Simulation summary

Compound	Case	Method	VBM depth below vacuum [eV]
ordered Sn0.5Ge0.5Sb2Te4	atomically thin sheet, +4% in-plane biaxial strain	SCAN	5.01